First-principles data

[DFT (r2SCAN)] a-HfO2 carrying 6.7 OH nm⁻², 6.7 nm⁻² of which were then replaced by Br, recoil ejection of HfBr3 from the surface, outward normal recoil on the HfBr3 moiety as a whole, bridging ligands shared with neighbours included, surface coordination 2 Hf-O/1 Br-Hf, Hf 2.07 Å down from the highest atom, 1.19 nm² surface cell, 0 K (remark: a learned potential made the glass): mean length of its Hf-O bonds to the surface before the kick = 2.06 Å, initial length of the Br–Hf bond to the surface = 2.75 Å, mean Hf–Br bond distance within the group prior to the kick = 2.54 Å, pre-recoil total Bader charge of the fragment = 0.60 e, pre-kick Bader charge of the kicked Hf = 2.33 e, average Bader charge on the bonded Hf neighbours prior to recoil = 2.49 e